Compound	Space group	Method	Remark	Energy of mixing from ZrW2MoS8 and ZrW2MoSe8 in the Pmm2 structure [meV/atom]
monoclinic ZrW2MoSe5S3	No. 6	GAM	doubtful: it includes the strain energy of another functional's geometry	8.390